formula	symmetry	case	functional	remark	result
SiH₂Cl₂* → SiH₂Cl* + Cl* on Ru/Si-terminated RuSi(110) (CsCl-type) with 7.2 Cl per nm² already adsorbed	-	lateral cell area: 0.97 nm²	r2SCAN+rVV10//rev-vdW-DF2	not checked against measurements; the layer rearranges into a higher form than its reference, and a lower one may exist	ΔrE for separately adsorbed species 0.19 eV
(Sr, Mo) co-doped monoclinic HfO₂ (P21/c) with 3.12% Sr and 3.12% Mo on the cation sites	-	fully relaxed Hf₃₀SrMoO₆₄ supercell, one special quasi-random structure	LDA	not checked against measurements	min(apc, bpc, cpc) 5.060 angstrom; bpc (apc ≤ bpc ≤ cpc) 5.155 angstrom; longest pseudocubic lattice constant 5.209 angstrom
*MoOI → *MoI + *O on Mo₅Si₃(110) (Si-terminated)	-	-	harmonic transition-state theory on rev-vdW-DF2	this method missed its lab check on barriers	log10 kf(200 °C) in s⁻¹ 7.5; log10 kf(300 °C) in s⁻¹ 8.4; log10 kf(400 °C) in s⁻¹ 9.0; log10 of the reverse rate coefficient in s⁻¹ per surface site at 300 °C, for unit coverages of the reacting species 8.0
non-crystalline In–Ga–Zn oxide with [In]:[Ga]:[Zn] = 5:1:3	-	In atom (bonded to 6 O at 2.18 to 2.39 Å), defect-free, melt-quenched sample 5	r2SCAN	such values missed their lab check, which had only other elements; a learned potential made the glass	indium-115 quadrupolar coupling C_Q 200 MHz; quadrupolar asymmetry parameter ηQ 0.55
HfO2	Pca21	C on O's site next to C on O's site, charge 0, at a 4-fold site of O, C1 symmetry, atom: one of the defect's two C, with 1 C and 4 Hf as neighbours	r2SCAN	-	maximum eigenvalue of the atom's 3×3 on-site Hessian block (all other atoms frozen) 46.3 eV/Å²; intermediate principal value of the onsite force-constant tensor Φii (all other atoms clamped) 24.3 eV/Å²; on-site force constant along the softest direction (all other atoms fixed) 8.16 eV/Å²
amorphous oxide of In and Ga in the atomic ratio 1:5	-	O atom (of a hydroxyl; neighbours Ga at 1.99 Å (which has 5 O), Ga at 1.99 Å (4 O), Ga at 2.03 Å (5 O); H at 0.998 Å; 1.0 Å from the defect) at an O vacancy with two H 4.2 and 7.2 Å away (charge +2; as one H on metal and a hydroxyl; the missing O was bonded to 3 Ga; the metals nearest to the vacant site are Ga at 1.9 Å, Ga at 2.2 Å, Ga at 2.3 Å, Ga at 3.0 Å and Ga at 3.0 Å)	r2SCAN	not checked against measurements; a learned potential made the glass; without the cell's charged background, about 0.2 eV higher per unit of positive charge; with the core hole its sign may differ	initial-state O 1s binding energy relative to the average for oxygen in the defect-free film 1.61 eV; initial-state O 1s core-level shift (CLS) from the same atom's binding energy in the pristine structure 1.58 eV
cubic yttria	-	complex of an oxygen-site vacancy and an interstitial hydrogen atom, charge state -1, C1 symmetry	HSE06 at r2SCAN's lattice	-	mean H–Y distance (defect H to 4 Y neighbours) 2.301 angstrom
non-crystalline In–Ga–Zn oxide with [In]:[Ga]:[Zn] = 1:4:1	-	Zn atom (bonded to 3 O; to 4 O without the defect; 1.68 Å from the defect) at an O vacancy (charge 0; the missing O was bonded to 2 Ga and 1 Zn; nearest metals Ga at 1.6 Å, Zn at 1.7 Å, Ga at 2.2 Å, Ga at 2.6 Å and In at 3.3 Å)	HSE06 on r2SCAN geometries	such values missed their lab check; a learned potential made the glass; the sign means little, as η is near 1	⁶⁷Zn quadrupole coupling constant (C_Q) 18.2 MHz